DFT results

RPBE//rev-vdW-DF2 predicts that O-O bond scission in adsorbed O$_2$ to give 2 O* on Ru(0001) precovered by 5.9 Cl nm⁻² (cell cross-section 1.02 nm^2) (remark: not checked against measurements) has a reaction energy (each species adsorbed separately) of -3.21 eV.